Calculated properties

PET-OMat-S (machine-learned potential) predicts that Zr₃VP₄ (P3m1, No. 156) (remark: without LO-TO splitting) has a maximum zone-center phonon frequency (no LO-TO splitting) of 377 1/cm. DFT (r2SCAN) gives ordered InAs₀.₂Sb₀.₈ (I-4m2, No. 119) (remark: without LO-TO splitting) a maximum zone-center phonon frequency (no LO-TO splitting) of 197 1/cm. DFT-PBEsol gives Mg₂TiRh₄In (P4/mmm, No. 123) (remark: without LO-TO splitting) a maximum zone-center phonon frequency (no LO-TO splitting) of 339 1/cm. r2SCAN+D3(BJ) gives ordered GaTe₀.₇₅Se₀.₂₅ (P3m1, No. 156) (P = 4.5 GPa) (remark: without LO-TO splitting) a maximum zone-center phonon frequency (no LO-TO splitting) of 316 1/cm.